* cubic NbO2 [Fm-3m, no. 225]: DFT (LDA) formation energy -2.79 eV/atom [experimental value: NbO2 (I41/a): formation enthalpy -799.3 kJ/mol (298 K)]
* FeSi-type CoSi, +1.5% (111) biaxial strain: DFT-PBEsol volume 10.8 Å³/atom